- BeZn3O4 (I-42m), neutral missing beryllium atom, 32-atom cell: PBEsol (remark: doubtful: the moment doesn't fit the electron count, so bands are partly filled on this k-mesh) total spin moment per cell 1.854 μ_B, largest local magnetic moment (spin contribution) 0.269 μ_B